We ran r2SCAN on MoPt (space group Amm2) and found that its density of states within about 0.2 eV of the Fermi level is 0.665 states/eV per atom. When Pd₃Sn (space group Pmmn) (in the unit cell of Cu₃Sn) is calculated with HSE06, the density of states within about 0.2 eV of the Fermi level is 0.256 states/eV per atom.